GaB4As3P2 in R3m; PBEsol; mean density of states in a window of roughly ±0.2 eV centred on EF 0.133 states/eV per atom
CuPtRhTi in Pmmm, at 4.5 GPa; HSE06; mean density of states in a window of roughly ±0.2 eV centred on EF 0.143 states/eV per atom
La2Sb2Te3 in R-3m; mBEEF; mean density of states in a window of roughly ±0.2 eV centred on EF 0.838 states/eV per atom
Rh2ScYbTe2 in P-4m2, +1% biaxial strain in the (001) plane; MS2; mean density of states in a window of roughly ±0.2 eV centred on EF 0.571 states/eV per atom
Sr3Zn2Sn2 in Immm, +1.5% biaxial strain in the (001) plane; PBEsol; mean density of states in a window of roughly ±0.2 eV centred on EF 0.410 states/eV per atom; strain energy per atom 2.876 meV/atom; mean in-plane normal stress in the tension-positive convention 1.150 GPa
Cu5Ni4 in I4/mmm; HSE06; mean density of states in a window of roughly ±0.2 eV centred on EF 0.317 states/eV per atom; spin polarization near EF -31.25 %; maximum spin magnetic moment on a single atom 0.851 μB
Zr2Ta3Cr in R-3m, +2.4% uniaxial strain along [1-100], other dimensions held; rVV10; mean density of states in a window of roughly ±0.2 eV centred on EF 1.527 states/eV per atom
Nb2MoSi3Ge3 in C2; rev-vdW-DF2; mean density of states in a window of roughly ±0.2 eV centred on EF 0.333 states/eV per atom
HgPbS2 in P4/mmm; PBEsol; mean density of states in a window of roughly ±0.2 eV centred on EF 0.227 states/eV per atom; Fermi-surface average of vF 7.211 10⁵ m/s; Hill shear modulus 25.44 GPa; Young's modulus (Voigt–Reuss–Hill average) 67.73 GPa; C11 99.58 GPa; C12 59.83 GPa
Mn2Pd3Ni in C2/m, -1.6% uniaxial strain along [010]; r²SCAN; mean density of states in a window of roughly ±0.2 eV centred on EF 0.564 states/eV per atom; spin polarization near EF -50.15 %; maximum spin magnetic moment on a single atom 4.077 μB
PbHf3O in Cmcm; LDA; mean density of states in a window of roughly ±0.2 eV centred on EF 0.579 states/eV per atom
MnAl in Pm-3m, +2.4% biaxial strain in the (001) plane; r²SCAN; mean density of states in a window of roughly ±0.2 eV centred on EF 0.527 states/eV per atom; Fermi-surface average of vF 5.433 10⁵ m/s; spin polarization near EF -42.39 %; maximum spin magnetic moment on a single atom 3.390 μB [lab value: unstrained MnAl (τ, P4/mmm): ordered moment = 1.94 μB (for Mn)]
NiLaO3 in Imma; optB86b-vdW; mean density of states in a window of roughly ±0.2 eV centred on EF 0.334 states/eV per atom
SiGe in I-4m2, on the lattice of SiSn; WC; mean density of states in a window of roughly ±0.2 eV centred on EF 0.471 states/eV per atom; Fermi-surface average of vF 11.27 10⁵ m/s
BiIn2Au in R3m; r²SCAN; mean density of states in a window of roughly ±0.2 eV centred on EF 0.378 states/eV per atom; Fermi-surface average of vF 9.135 10⁵ m/s
CuMnHf4 in P4/mmm, +1% uniaxial strain along [100]; MS-B86bl; mean density of states in a window of roughly ±0.2 eV centred on EF 0.961 states/eV per atom; maximum spin magnetic moment on a single atom 0.000 μB
Ga2Mn in P4/mmm; LDA; mean density of states in a window of roughly ±0.2 eV centred on EF 0.586 states/eV per atom; Fermi-surface average of vF 3.444 10⁵ m/s; spin polarization near EF 16.21 %; maximum spin magnetic moment on a single atom 1.035 μB
PtFe2 in Fd-3m, spins parallel; r²SCAN; mean density of states in a window of roughly ±0.2 eV centred on EF 0.426 states/eV per atom; maximum spin magnetic moment on a single atom 2.927 μB
Ga4AuPdZr2 in Amm2; WC; mean density of states in a window of roughly ±0.2 eV centred on EF 0.505 states/eV per atom
AlZr3N in Cmcm, +0.8% biaxial strain in the (010) plane; r²SCAN; mean density of states in a window of roughly ±0.2 eV centred on EF 0.517 states/eV per atom; strain energy per atom 1.940 meV/atom; mean in-plane normal stress in the tension-positive convention 2.266 GPa
GaY2Sc2Sb5 in R-3m; HLE17; mean density of states in a window of roughly ±0.2 eV centred on EF 0.529 states/eV per atom
ZrIr6Al in P4/mmm, +2% uniaxial strain along [001]; PBEsol; mean density of states in a window of roughly ±0.2 eV centred on EF 0.869 states/eV per atom; strain energy per atom 3.912 meV/atom; tension-positive uniaxial stress 4.081 GPa
fluorite-type AmO2, +2.25% biaxial strain in the (001) plane; PBEsol+SOC (remark: doubtful); mean density of states in a window of roughly ±0.2 eV centred on EF 1.083 states/eV per atom
GaPdCaGe in R3m; PBEsol+SOC; mean density of states in a window of roughly ±0.2 eV centred on EF 0.438 states/eV per atom; Fermi-surface average of vF 5.974 10⁵ m/s